Computed values

Compound  System  Theory  Remark  Result
one antimony atom incorporated substitutionally on the silicon sublattice of TiSi$_{2}$ (C54 phase) 0.5 Å below the Si/Ti-terminated (131) surface  crystal axes a, b, c in order of increasing length  r2SCAN+rVV10 on rescaled rev-vdW-DF2 geometries  the same calculation in rev-vdW-DF2 missed its lab check on pure metals  substitutional incorporation energy (Sb source: gaseous SbH$_{3}$ minus 3/2 H$_{2}$, Si sink: crystalline Si) -1.30 eV; energy of segregation from the corresponding site 4.6 Å deep to this site (negative if favorable) -1.00 eV
Ti in place of one Mo atom 5.2 Å below the Mo(111) surface  -  rev-vdW-DF2  this method missed its lab check on pure metals  E$_{sub}$ (Ti replacing Mo, solid Ti and Mo as references) -0.59 eV
In substituting for one Si atom in the outermost layer of the Mo/Si-terminated tetragonal MoSi$_{2}$(110) surface  relaxed In position: off-site  BEEF-vdW on rescaled rev-vdW-DF2 geometries  the same calculation in rev-vdW-DF2 missed its lab check on pure metals  substitutional incorporation energy (In source: gaseous InH$_{3}$ minus 3/2 H$_{2}$, Si sink: crystalline Si) -1.59 eV; energy of segregation from the corresponding site 4.5 Å deep to this site (negative if favorable) -2.12 eV
Zn substituting for one Si atom at a depth of 1.6 Å in Ni/Si-terminated NiSi(010)  lattice parameters b < a < c  r2SCAN+rVV10 on rescaled rev-vdW-DF2 geometries  the same calculation in rev-vdW-DF2 missed its lab check on pure metals  E$_{sub}$ (Zn replacing Si, solid Zn and Si as references) 0.89 eV; energy of segregation from the corresponding site 5.0 Å deep to this site (negative if favorable) 0.19 eV
Ni substituting for one Ti atom at a depth of 0.8 Å in Si/Ti-terminated TiSi(210)  b < c < a setting  BEEF-vdW on rescaled rev-vdW-DF2 geometries  the same calculation in rev-vdW-DF2 missed its lab check on pure metals  substitutional defect formation energy E$_{f}$ (μ_Ni from ferromagnetic bulk Ni, μ_Ti from bulk Ti) 1.38 eV; energy of segregation from the corresponding site 5.1 Å deep to this site (negative if favorable) -0.71 eV
Sc-terminated ScSi(010) slab with one Pd atom substituted for Sc in its uppermost atomic plane  setting with b > a > c  rev-vdW-DF2  this method missed its lab check on pure metals  E$_{sub}$ (Pd replacing Sc, solid Pd and Sc as references) 0.85 eV; energy of segregation from the corresponding site 4.8 Å deep to this site (negative if favorable) -0.65 eV
substitutional Zr at a lattice site 4.0 Å below the ferromagnetic Co(0001) surface  -  r2SCAN+rVV10 on rescaled rev-vdW-DF2 geometries  the same calculation in rev-vdW-DF2 missed its lab check on pure metals  ΔE for host + Zr(s) → host with Zr replacing one Co + Co(s, ferromagnetic) 0.76 eV
Sc substituting for one Si atom at a depth of 1.9 Å in Co/Si-terminated CoSi$_{2}$(110)  -  r2SCAN+rVV10 on rescaled rev-vdW-DF2 geometries  the same calculation in rev-vdW-DF2 missed its lab check on pure metals  E$_{sub}$ (Sc replacing Si, solid Sc and Si as references) 0.48 eV; energy of segregation from the corresponding site 3.8 Å deep to this site (negative if favorable) -0.04 eV
substitutional Si at a lattice site 3.4 Å below the ferromagnetic Ni(100) surface  -  r2SCAN+rVV10 on rescaled rev-vdW-DF2 geometries  the same calculation in rev-vdW-DF2 missed its lab check on pure metals  ΔE for host + Si(s) → host with Si replacing one Ni + Ni(s, ferromagnetic) -1.49 eV; energy of segregation from the corresponding site 5.2 Å deep to this site (negative if favorable) 0.07 eV